First-principles data

- VTaSiC3 (space group P3m1, no. 156): DFT-r2SCAN energy of formation -0.04 eV/atom
- LaSn (space group Pm-3m): DFT-HSE06 energy of formation -0.71 eV/atom
- CsSe3Cl (space group R3m, no. 160): AM05 energy of formation -0.49 eV/atom
- BaSrSbI (space group R3m, no. 160): rev-vdW-DF2 energy of formation -1.54 eV/atom
- Zr2SiC (space group P63/mmc): PET-OMAD-S (machine-learned potential) energy of formation -0.86 eV/atom
- Ga2ScAl3N4P2 (space group Cm, no. 8): DFT-r2SCAN energy of formation -0.84 eV/atom
- Ta4RhFe3 (space group P4/mmm): r2SCAN+rVV10 energy of formation -0.12 eV/atom
- Ti2CoPt2Si4 (space group P-3m1, no. 164): DFT (LDA) energy of formation -0.70 eV/atom